Simulation summary

SCAN run on rock-salt scandium antimonide [Fm-3m] finished: density of electronic states g(E) within roughly 0.2 eV on either side of the Fermi level = 0.157 states/eV per atom, mean carrier speed at the Fermi energy = 6.960 10⁵ m/s, direction-averaged ωp = 2.845 eV, directionally averaged resistivity–mean free path product = 43.87 10⁻¹⁶ Ω m²
WC run on As2In3P [P3m1] finished: enthalpy of formation = -0.20 eV/atom
PET-OMAD-S (machine-learned potential) run on ordered Ge0.5Si2.5N4 [Pm], +1.5% biaxial strain in the (001) plane finished: cell volume per atom = 11.0 Å³ per atom
PBE run on HfN3Ti2 [Immm], +2.4% uniaxial strain along [100] finished: cell volume per atom = 10.5 Å³ per atom
SevenNet-0 (machine-learned potential) run on ordered ZnS0.5Se0.5 [P3m1], -1% uniaxial strain along [11-20] finished: cell volume per atom = 21.8 Å³ per atom
MACE-MPA-0+D3(BJ) (machine-learned potential) run on β-gallium(II) sulfide [P6_3/mmc], -2.25% biaxial strain in the (0001) plane, other dimensions held finished: E(ε) − E(0) = 11.08 meV per atom, average in-plane stress (tensile positive) = -3.800 GPa
PBEsol run on C3NbTaTi [I4mm] finished: density of electronic states g(E) within roughly 0.2 eV on either side of the Fermi level = 0.322 states/eV per atom
SevenNet-0 (machine-learned potential) run on ordered Ge1.5Si1.5N4 [C2], +1.6% biaxial strain in the (001) plane finished: cell volume per atom = 10.9 Å³ per atom
PBEsol run on BaCuHfO4 [I4mm], at 8 GPa finished: cell length a = 3.730 angstrom, length of lattice vector c = 12.60 angstrom, volumetric mass density = 8.399 g/cm3, mean NN distance = 2.052 angstrom
PBE run on Ba2AgSi3 [Fddd], +1.2% uniaxial strain along [001] finished: longest Ba bond length in the first coordination shell = 3.638 angstrom, strain averaged over the two transverse directions = -0.190 %
PET-OMat-S (machine-learned potential) run on Ti2V2GeSi [P4mm] finished: lowest q = 0 optical phonon frequency ν_opt (minus sign if imaginary) = 135.5 1/cm
r²SCAN run on ordered Si0.5Ge0.5 [I2_12_12_1] finished: cell length a = 5.547 angstrom, unit-cell edge length b = 5.547 angstrom, length of lattice vector c = 11.09 angstrom, volumetric mass density = 3.920 g/cm3, mean NN distance = 2.381 angstrom